Computed values

DFT-r2SCAN run on Cs2CoBrF3 (space group P-3m1) finished: magnetic moment = 0.00 μB/atom
DFT-r2SCAN run on RbMnFeS3 (space group C2221) finished: magnetic moment = 0.00 μB/atom
DFT-r2SCAN run on Li3B2O4F (space group C2/c) finished: magnetic moment = 0.00 μB/atom
DFT-r2SCAN run on Ti8Co16Ga3Ge4C2 (space group R-3m) finished: magnetic moment = 0.45 μB/atom